Simulation summary

With DFT-r2SCAN, we obtain for SnGeO3 (R-3, No. 148) a magnetization M of 0.0 μB/atom.
Calculations on Al2LiNa4P (P-6m2, No. 187) with LAK yield a ΔEf of -0.3 eV/atom.
Calculations on LuLaF6 (C2, No. 5) with DFT-r2SCAN yield an atomic volume of 12 A^3/atom.
With PBEsol+DMFT at 1200 K with a fixed double counting, we obtain for Ni3Fe3O8 (R-3m) (double counting: fixed, kelvin: 1200) a magnetic-ion PDOS normalized to the total DOS at the poorer DMFT gap edge (0 when the gap is absent or determined by a wide band) of 0.0 %.
Calculations on Al2NiLa6 (Immm, No. 71) (nonmagnetic calculation) with DFT-r2SCAN yield a ΔEf of -0.2 eV/atom.
Calculations on TaNi2Li3O6 (Fddd, No. 70) with r²SCAN+U yield an atomic volume of 9 A^3/atom.
Calculations on Rb2OsO4 (I4/mmm) with DFT-r2SCAN yield a magnetization M of 0.2 μB/atom.
With r²SCAN+U, we obtain for V2ScNiLiO8 (Cm, No. 8) (element: Li) an energy above hull after full Li removal of 78 meV/atom.